First-principles data

Q: What does PET-OMat-S (machine-learned potential) give for GaAl2AsSb2 (Cm)?
A: The bulk modulus is 52 GPa.

Q: What does DFT-PBEsol give for Hf6PdSb (Pm-3)?
A: The bulk modulus is 128 GPa.

Task: estimate the MACE-MPA-0 (machine-learned potential) result for TaTiRu4Rh2Al4 (I4mm).
Answer: bulk modulus 212 GPa

Task: estimate the DFT-PBEsol result for TiNbVIr (F-43m).
Answer: bulk modulus 226 GPa

Q: What does PET-OMat-S (machine-learned potential) give for Zr3Cr2N5 (C2/m)?
A: The bulk modulus is 233 GPa.

Q: What does DFT-PBEsol give for HfTaNb (P3m1)?
A: The bulk modulus is 158 GPa.

Q: What does DFT-PBEsol give for Na4BaAs2 (R-3m)?
A: The bulk modulus is 28 GPa.

Q: What does MEAM (force field) give for MnCo4Ni8 (C2/m)?
A: The bulk modulus is 191 GPa.